First-principles data

K3LaF7 (space group Cm) was studied in r²SCAN, where its DOS(EF) equals 0.15 per eV per atom.
Within r²SCAN, HfZr2Al (space group P4/mmm) is found to have a wavelength at the reflectance minimum of 460 nm and a reflectivity at the bottom of the spectral dip of 43 %.
CaTeO4 (space group Pbcn) was studied in r²SCAN, where its hole effective mass along [100] equals 2.6 m₀, its c-axis hole mass mh,c equals 5.6 m₀ and its b-axis hole effective mass equals 46 m₀.
Within r2SCAN+rVV10, CuVO(SeO3)2 (space group P21/c) is found to have a shortest V–O distance of 1.61 angstrom, a shortest Se–O distance of 1.68 angstrom and a shortest Cu–O distance of 1.93 angstrom.
Ca2Rh2Ge (space group Fdd2) was studied in r²SCAN, where its formation energy equals -0.69 eV/atom.
Within r²SCAN, GdPaRh2 (space group P21/m) is found to have a Gd-5d N(EF) per eV per Gd atom of 0.56, a Gd-4f N(EF) per eV per Gd atom of 0.028, a Pa-6d N(EF) per eV per Pa atom of 0.51, a Pa-5f N(EF) per eV per Pa atom of 0.75 and a Rh-4d N(EF) per eV per Rh atom of 0.12.
C6H18Si2Te (space group C2/c) was studied in r2SCAN+rVV10 shifted to the HSE06 gap, where its refractive index at 589 nm at 28° to the c axis equals 1.67, its refractive index nb at 589 nm equals 1.74 and its index of refraction at 589 nm along a principal axis tilted 14° from a equals 1.79.
Within r2SCAN + SOC, Hg2VO3(AsO4) (space group Cm) is found to have a spin-orbit-induced spin splitting in the valence band of 14 meV, a linear-in-k valence-band spin-splitting parameter of 0.23 eV Å, a conduction-electron spin splitting of 0.00 meV and a conduction-band spin-splitting coefficient α of 0.05 eV Å.
Within r²SCAN, AcURu2 (space group R-3m) is found to have an average Ac Bader charge of 1.51 e, an average U Bader charge of 0.69 e and an average Ru Bader charge of -1.10 e.
Within r²SCAN, the Mössbauer signal from 119Sn nuclei in LaAu4Sn12 (space group Im-3) is found to have a tin isomer shift referenced to SnO2 or CaSnO3 of 2.19 mm/s, a Mössbauer quadrupole splitting of tin of 0.52 mm/s, an EFG Vzz (Sn) of -5.70 ×10²¹ V/m² and an electric field gradient asymmetry η at the tin nucleus of 0.77.
C16H4N2S2F6 (space group P-1) was studied in r2SCAN+rVV10, where its C45 equals -1.3 GPa, its C46 equals 0.7 GPa and its C56 equals 1.3 GPa.
La2Pt2O5 (space group P42/m) was studied in r2SCAN + SOC, where its spin-orbit-induced spin splitting in the valence band equals 0.00 meV, its linear-in-k valence-band spin-splitting parameter equals 0.00 eV Å, its conduction-electron spin splitting equals 0.00 meV and its conduction-band spin-splitting coefficient α equals 0.00 eV Å.
NiPd2Pt2 (space group I4/mmm) was studied in r²SCAN, where its R(450 nm) equals 66 %, its R(550 nm) equals 71 %, its R(633 nm) equals 74 % and its R(650 nm) equals 74 %.
C12H21NO4 (space group P1) was studied in r2SCAN+rVV10 shifted to the HSE06 gap, where its lowest photon energy with direct absorption coefficient α_dir ≥ 1 μm⁻¹ equals 6.46 eV, its theoretical blueshift of the absorption onset from the bandgap equals 0.05 eV, its lowest photon energy with direct absorption coefficient α_dir ≥ 10 μm⁻¹ equals 7.36 eV, its absorption coefficient at 589 nm from direct transitions equals 0.00 per μm and its ideal solar conversion efficiency of a 0.5 micron thick PV cell without phonon-assisted absorption equals 0.0 %.
Within r2SCAN+U+rVV10, TlMgMnCl6 (space group P-3) is found to have a theoretical energy gap of 0.99 eV.
Within r2SCAN shifted to the HSE06 gap, Cs2H2P2O7 (space group C2/c) is found to have a lowest photon energy with direct absorption coefficient α_dir ≥ 1 μm⁻¹ of 8.10 eV, a theoretical blueshift of the absorption onset from the bandgap of 1.04 eV, a lowest photon energy with direct absorption coefficient α_dir ≥ 10 μm⁻¹ of 8.76 eV, an absorption coefficient at 589 nm from direct transitions of 0.00 per μm and an ideal solar conversion efficiency of a 0.5 micron thick PV cell without phonon-assisted absorption of 0.0 %.
MgAuAl (space group P-62m) was studied in r²SCAN, where its interband imaginary permittivity ε″ at 0.5 eV equals 164, its interband imaginary permittivity ε″ at 0.75 eV equals 86, its interband imaginary permittivity ε″ at 1 eV equals 52, its interband imaginary permittivity ε″ at 1.25 eV equals 30, its interband imaginary permittivity ε″ at 1.5 eV equals 23 and its interband imaginary permittivity ε″ at 2 eV equals 13.
Within r²SCAN, Mg3Pd7 (space group C2/m) is found to have a ratio of absorption cross-section to particle volume for a small sphere suspended in water at wavelengths of 400 to 700 nm of 19 μm²/μm³ and a ratio of absorption cross-section to particle volume for a small sphere suspended in water at wavelengths of 700 to 1350 nm of 5.4 μm²/μm³.
Within r²SCAN, La2AuSn8 (space group P4/mmm) is found to have an interband imaginary permittivity ε″ at 3 eV of 13 and an interband imaginary permittivity ε″ at 5 eV of 5.3.
Within r²SCAN, Sc6Si2Bi (space group Immm) is found to have a 3d-projected electron count per Sc site in the occupied bands of 1.9, an EF-referenced center of mass of the occupied Sc 3d partial DOS of -1.46 eV, a 3p-projected electron count per Si site in the occupied bands of 3.3, an EF-referenced center of mass of the occupied Si 3p partial DOS of -2.98 eV, a 6s-projected electron count per Bi site in the occupied bands of 1.6 and an EF-referenced center of mass of the occupied Bi 6s partial DOS of -11.89 eV.
Ca2LuRuO6 (space group P21/c) was studied in r²SCAN, where its b-axis hole effective mass equals 3.1 m₀, its hole band mass in a direction inclined at 12° to [100] equals 4.9 m₀ and its valence-band hole effective mass at an angle of 12° to the reciprocal axis c* equals 8.0 m₀.
Within r2SCAN+rVV10, Cu2Au2Se7 (space group P-1) is found to have an average QTAIM atomic volume of Cu of 16.9 Å3, an average QTAIM atomic volume of Au of 24.7 Å3 and an average QTAIM atomic volume of Se of 27.7 Å3.
C18H16N2O2 (space group P-1) was studied in r2SCAN+rVV10 shifted to the HSE06 gap, where its lowest photon energy with direct absorption coefficient α_dir ≥ 1 μm⁻¹ equals 3.03 eV, its theoretical blueshift of the absorption onset from the bandgap equals 0.05 eV, its lowest photon energy with direct absorption coefficient α_dir ≥ 10 μm⁻¹ equals 3.38 eV, its absorption coefficient at 589 nm from direct transitions equals 0.00 per μm and its ideal solar conversion efficiency of a 0.5 micron thick PV cell without phonon-assisted absorption equals 3.9 %.
Li3TeI (space group P21/m) was studied in r2SCAN+rVV10, where its formation energy equals -1.22 eV/atom.
Within r²SCAN, Fr3Y(AsO4)2 (space group P-3m1) is found to have an EFG Vzz (Y) of 4.60 ×10²¹ V/m², an electric field gradient asymmetry η at the yttrium nucleus of 0.00, an EFG Vzz (As) of -4.75 ×10²¹ V/m², an electric field gradient asymmetry η at the arsenic nucleus of 0.00, an abs(CQ) for As of 35.7 MHz and a highest NQR transition frequency for As of 17.8 MHz.
Cs2In4O7 (space group P-31m) was studied in r2SCAN shifted to the HSE06 gap, where its lowest photon energy with direct absorption coefficient α_dir ≥ 1 μm⁻¹ equals 3.18 eV, its theoretical blueshift of the absorption onset from the bandgap equals 0.15 eV, its lowest photon energy with direct absorption coefficient α_dir ≥ 10 μm⁻¹ equals 3.96 eV, its absorption coefficient at 589 nm from direct transitions equals 0.00 per μm and its ideal solar conversion efficiency of a 0.5 micron thick PV cell without phonon-assisted absorption equals 2.7 %.
Within r²SCAN, Y6C2O3N (space group C2/m) is found to have an unscreened plasma energy of the conduction electrons of 3.76 eV, a lowest unscreened intraband plasma energy over electric-field directions of 3.68 eV, a lowest plasmon frequency of 1.31 eV, an extent of the optically clear region above the plasmon energy of 0.18 eV, a fraction of incident sunlight absorbed by an opaque specimen of 64 % and a light transmittance τv of a 10 nm layer of 63 %.
Within r2SCAN+rVV10 shifted to the HSE06 gap, ZnSnGe2Cl8 (space group P-1) is found to have a RI (long-wavelength limit) of 2.06, a high-frequency dielectric constant of 4.22, a refractive index at 589 nm of 2.14, a long-wavelength birefringence of 0.090, a birefringence Δn at 589 nm of 0.099 and a reciprocal dispersive power of 18.
Within r2SCAN+rVV10, ZrSe2S (space group P21/m) is found to have a shortest Se–S distance of 2.22 angstrom, a shortest Zr–S distance of 2.61 angstrom and a shortest Zr–Se distance of 2.74 angstrom.
Within r²SCAN, Mg3Ru2ZnSn3 (space group P-62m) is found to have an unscreened plasma energy of the conduction electrons of 3.70 eV, a lowest unscreened intraband plasma energy over electric-field directions of 3.33 eV, a lowest plasmon frequency of 15.82 eV, a fraction of incident sunlight absorbed by an opaque specimen of 48 %, a light transmittance τv of a 10 nm layer of 24 % and a hyperbolic spectral bandwidth Δ(ħω) of 0.00 eV.
PdHfTe2 (space group P21/c) was studied in r2SCAN+rVV10, where its 4d-projected electron count per Pd site in the occupied bands equals 9.2, its occupied Pd 4d band centre relative to the VBM equals -3.55 eV, its 5d-projected electron count per Hf site in the occupied bands equals 2.9, its occupied Hf 5d band centre relative to the VBM equals -3.01 eV, its 5s-projected electron count per Te site in the occupied bands equals 1.8 and its occupied Te 5s band centre relative to the VBM equals -11.35 eV.
ThCr2Si2 (space group I4/mmm) was studied in r²SCAN, where its C11 equals 206 GPa, its C12 equals 73.7 GPa, its C13 equals 71.6 GPa, its C33 equals 200 GPa, its C44 equals 90.1 GPa and its C66 equals 82.7 GPa.